First-principles data

Sr2HfSnO6 (P21/c), Nb_Hf defect, 1 in 4 by DFT-r2SCAN => net spin moment of the cell 1 μB
CsBiSe2 (R-3m), Pb_Bi defect, 1 in 7 by PBEsol+D3(BJ) (remark: doubtful: the moment doesn't fit the electron count, so bands are partly filled on this k-mesh) => net spin moment of the cell 0.849 μB, largest spin moment on one atom 0.097 μB
MgZrIrAl (F-43m), Ta_Zr defect, 1 in 8 by mBJ (remark: doubtful) => net spin moment of the cell 0.285 μB, largest spin moment on one atom 0.020 μB
Mg5ZnO6 (P-3m1), In_Zn defect, 1 in 4 by DFT-r2SCAN (remark: doubtful) => net spin moment of the cell 0.125 μB, largest spin moment on one atom 0.019 μB
WAlO4 (C2/m), Sc substituting for W, 1 in 6 by DFT (LDA) => net spin moment of the cell 1 μB, largest spin moment on one atom 0.355 μB
vacancy-ordered double perovskite Rb2ZrCl6 (Fm-3m), neutral Cl_i defect, 36-atom cell by DFT-PBEsol => net spin moment of the cell 1 μB, largest spin moment on one atom 0.341 μB
La4MnOSe6 (P63mc), Hf_La defect (site 1 of 2), 1 in 8 by DFT-PBEsol => net spin moment of the cell 9.003 μB, largest spin moment on one atom 4.002 μB
InGaAlP3 (P21), neutral P vacancy (next to 1 Al, 2 Ga and 1 In), 24-atom cell by r2SCAN+D4 (remark: doubtful: the moment doesn't fit the electron count, so bands are partly filled on this k-mesh) => net spin moment of the cell 0.889 μB, largest spin moment on one atom 0.103 μB
CaCu3O4 (Cmmm), Y substituting for Ca, 1 in 4 by r2SCAN+D3(BJ) (remark: doubtful: the moment doesn't fit the electron count, so bands are partly filled on this k-mesh) => net spin moment of the cell 3.953 μB, largest spin moment on one atom 0.537 μB
Na2AgTlF6 (R3), Pb substituting for Tl, 1 in 4 by DFT-PBEsol => net spin moment of the cell 1 μB, largest spin moment on one atom 0.187 μB
Fr2NiO2 (I4/mmm), N_O defect, 1 in 10 by DFT-r2SCAN => net spin moment of the cell 9 μB, largest spin moment on one atom 1.310 μB
Ca2Ta2O7 (Fd-3m), Bi_Ca defect, 1 in 8 by DFT-HSE06 (remark: doubtful) => net spin moment of the cell 0.500 μB, largest spin moment on one atom 0.078 μB